Computed values

Crystal, System, Theory, Remark, Result
Si-terminated PtSi(011) slab (axes b < a < c) carrying adsorbed CH2C(O)CHC(CH2)O, -, rev-vdW-DF2, -, "net QTAIM charge on the adsorbate -1.96 e; work-function difference between the surface with and without the adsorbate, one adsorbate per 1.58 nm² -0.34 eV; wavenumber of the stiffest harmonic adsorbate mode 3147 cm⁻¹"
gas-phase dissociative electron attachment e⁻ + Mo(NtBu)2H → Mo(NtBu)2 + H⁻, -, PBE0-D3(BJ)//ωB97X-D3(BJ), not checked against measurements; a ground state's spin is unsure, thermodynamic threshold energy at 0 K 2.43 eV
an isolated pair of neutral Sc and Cs atoms, "lowest electronic state found, head-on collision, by centre-of-mass energy", scalar-relativistic ωB97M-V, not checked against measurements, apsis of the collision at 1000 eV 0.614 Å; apsis of the collision at 3000 eV 0.4265 Å
Co(CO) adsorbed on O-precovered (8.1 nm⁻²) Si-terminated CoSi2(111), 1.12 nm² cell, rev-vdW-DF2, this method missed its lab check on clean surfaces; the surface itself rearranges; the layer rearranges into a lower form than its reference; an adsorbed state may be short-lived; the layer has a lower arrangement that the search missed; the search may have missed a lower arrangement of the layer; may include a further rebuilding of the surface, "ΔE_f [Co(s), CH4(g), H2O(g), H2(g) reference] 0.93 eV; adsorption energy difference from the bare surface (positive if weaker) 0.44 eV"
a Ga vacancy near the interface of Al2O3 on GaN(0001), "6.1 Å into the GaN from interface 1, the Ga face, (0001), of GaN against Al2O3, at a site bonded to 4 N", HSE06, one site in one model, "total spin moment in charge state 0 3 μB; minimum N–N distance across the vacancy (q = 0) 3.37 Å; maximum on-site spin moment from Hirshfeld partitioning, on N, charge state 0 0.63 μB"
wurtzite ZnO, "Ag_{Zn} center, charge 0, spin 1/2, about C3v symmetry, nucleus: Zn with 4 O at 1.96 to 2.00 Å, 3.26 Å from the atom with the most spin, mean of 3 alike", HSE06, -, zinc-67 nuclear quadrupole coupling constant (NQCC) 8.62 MHz; asymmetry parameter η 0.54; Voronoi atomic spin population ρ 0.002 electrons; s-projected spin magnetization within the atom's PAW sphere -0.002 electrons; p-projected spin magnetization within the atom's PAW sphere -0.002 electrons; d-projected spin magnetization within the atom's PAW sphere 0.005 electrons
dissociation of adsorbed SiBr3I into SiBr2I* and Br* on Si-terminated NbSi2(10-12), -, r2SCAN+rVV10//rev-vdW-DF2, "the same calculation in rev-vdW-DF2 missed its lab check; only an estimate, as no saddle converged", activation energy from the adsorbed reactant 0.43 eV; apparent activation energy relative to the gas-phase reactant -0.22 eV
perovskite SrTiO3 with 1 Y for Ti and 1 interstitial H in 4 formula units, "lowest arrangement found, stress-free, space group P1", r2SCAN+rVV10, not checked against measurements, average bond length d_av of Sr 2.720 Å; minimum Sr bond distance d_min 2.525 Å; effective coordination number (ECoN) of Sr 9.8; largest strontium shift from the ideal position 0.33 Å; average bond length d_av of Ti 1.932 Å; minimum Ti bond distance d_min 1.816 Å
[Pt(H2O)4]²⁺(aq) ⇌ [Pt(OH)(H2O)3]⁺(aq) + H⁺(aq), -, r2SCAN-D4/SMD//B3LYP-D4 with 12 explicit outer waters, the same calculation in ωB97M-V/SMD missed its lab check; the method's mean absolute error on like measurements is 2.6 log units, pKa (25 °C) -0.7
gas-phase reaction Sn(OEt)4 + H2S → Sn(OEt)3(SH) + EtOH, -, transition-state theory on ωB97M(2)//PBE0-D3(BJ), not checked against measurements; the barrier from the reactants' complex may be much higher, log10 of the pseudo-first-order rate coefficient (s⁻¹) at 200 °C under 100 Pa of the co-reactant 0.8; log10 of the pseudo-first-order rate coefficient (s⁻¹) at 300 °C under 100 Pa of the co-reactant 1.0; log10 of the pseudo-first-order rate coefficient (s⁻¹) at 400 °C under 100 Pa of the co-reactant 1.2
zinc-blende GeSi, Cd_{Si} center, HSE06, -, "shortest Cd–Ge bond length, q = +1 2.52 Å; Cd off-site displacement, q = +1 0.03 Å; shortest Cd–Ge bond length, q = 0 2.49 Å; Cd off-site displacement, q = 0 0.01 Å; shortest Cd–Ge bond length, q = -1 2.49 Å; Cd off-site displacement, q = -1 0.01 Å"
gaseous AsOI2⁺, "singlet, rearranged, cation of: diiodooxoarsenic", ωB97X-D3(BJ), -, zero point energy (ZPE) 0.117 eV
α-AlF3(01-12) at its fivefold site, "reaction Al(NH3)* + NH3(g) → Al(NH3)2* at a top Al atom (originally bonded to 5 F), 1.92 nm² cell", RPBE//r2SCAN+rVV10, not checked against measurements; a state may be metastable, ligand-uptake reaction energy 0.98 eV
reaction MoCp(CO)2(NO)* → MoCp(CO)(NO)* + CO* on Mo(110) precovered with 4.6 H per nm², 1.75 nm² cell, harmonic transition-state theory on optB88-vdW//rev-vdW-DF2, "the same calculation in rev-vdW-DF2 missed its lab check on clean surfaces' barriers; may be too fast, as any rise to the separated fragments isn't counted", "log10 of the rate constant of the forward reaction in s⁻¹ at 200 °C 7.7; log10 of the rate constant of the forward reaction in s⁻¹ at 300 °C 8.7; log10 of the rate constant of the forward reaction in s⁻¹ at 400 °C 9.4; log10 of the reactive sticking coefficient at 300 °C, neglecting site blocking by the layer 0.0"
"thiophene adsorbed on bare Si(100), with buckled dimers (p(2×2))", "coverage 0.85 per nm², intact", r2SCAN+rVV10, -, surface preparation energy (distortion to the adsorption geometry) 1.60 eV; E_def(adsorbate) 6.75 eV; interaction energy of the deformed adsorbate and surface -10.78 eV; dispersion component of the adsorption energy from the nonlocal correlation functional -0.35 eV
hydrogen interstitial near the heterointerface of an amorphous Al2O3 film on amorphous In3GaZn2O8, "6.8 Å into the amorphous In3GaZn2O8 from interface 2, bonded to 1 O at charge +1, bonded to 1 In + 1 Zn at charge -1", TASK, one site in one model; shallow levels aren't counted, stable charge state across the a-In3GaZn2O8 band gap 1 e
the gas-phase reaction Hf(N(CH3)2)3Cp → Hf(CH3NCH2)(N(CH3)2)Cp + HN(CH3)2, -, transition-state theory on ωB97M-V//PBE0-D3(BJ) with Lindemann falloff, this method missed its lab check on main-group rates; the saddle lies below the separated products, "upper bound on the rate constant as log10(k/s⁻¹), 300 °C, 100 Pa N2 -1.1"
missing oxygen atom in amorphous In-Ga oxide with an In-to-Ga atomic ratio of 2:1, 180-atom sample no. 5, HISS, a learned potential made the glass; not checked against measurements; corrected for the glass's own relaxation, E_C − ε(+2/0) with each charge state at its lowest-energy site -0.25 eV
L12 ScIr3, -, r2SCAN + Boltzmann transport, this method missed its lab check; the mean free path is too short for Boltzmann transport to be reliable, ρ_ph(295 K) 21.3 μΩ-cm; ρ_ph(373 K) 26.6 μΩ-cm; ρ_ph(673 K) 44.8 μΩ-cm
CH3C overlayer on tetragonal MoSi2(110) (mixed Mo/Si termination), 1.25 nm² cell, optB88-vdW//rev-vdW-DF2, "not checked against measurements; the surface itself rearranges; at best metastable in rev-vdW-DF2; a forced packing, past saturation", "average formation energy per adsorbed species at 11.2 per square nanometre, relative to CH4 and H2 in the gas phase 2.67 eV"
free-standing α-PbO2-type (Pbcn) TiO2(100) slab with 5 cation layers, "indexed on a 4.5 × 5.5 × 4.9 Å cell, bare", r2SCAN+rVV10, this method missed its lab check, "relative change in interlayer spacing from the bulk value for cation layers 1 and 2 (layer 1 at the surface, mean of the two faces) -1.3 %; relative change in interlayer spacing from the bulk value for cation layers 2 and 3 (layer 1 at the surface, mean of the two faces) -0.5 %"
gas-phase DI channel e⁻ + SbF4 → 2e⁻ + SbF3⁺ + F, -, PBE0-D3(BJ)//ωB97X-D3(BJ), not checked against measurements, thermodynamic threshold energy at 0 K 13.56 eV
"amorphous mixed oxide of indium, gallium and zinc in the atomic proportions 10:1:1", "In atom (neighbours O at 2.08, 2.11, 2.21 and 2.39 Å; H at 1.80 Å; nearest metal Ga at 3.29 Å; 1.8 Å from the defect) at interstitial H (charge -1; as H on metal; nearest metals In at 1.8 Å, In at 2.7 Å, In at 2.7 Å, In at 3.1 Å and In at 3.1 Å)", HSE06 on r2SCAN geometries, "such values missed their lab check, which had only other elements; a learned potential made the glass; usually not the lowest form at this charge", C_Q(¹¹⁵In) -292 MHz; electric field gradient asymmetry parameter 0.60
reduced-density amorphous InGaZnO4 (ρ = 4.75 g cm⁻³), "Ga atom (bonded to 4 O; 3.32 Å from the defect) at an O vacancy (charge +2; the missing O was bonded to 3 In; nearest metals In at 2.2 Å, In at 2.3 Å, In at 2.6 Å, Ga at 3.3 Å and Zn at 3.7 Å)", r2SCAN, "not checked against measurements; a learned potential made the glass; includes a lasting rearrangement of the glass; without the cell's charged background, about 0.2 eV higher per unit of positive charge; with the core hole its sign may differ", initial-state Ga 1s core-level binding energy shift relative to the Ga average in the defect-free film -0.35 eV; initial-state chemical shift of the Ga 1s XPS binding energy from the same atom's defect-free value -0.22 eV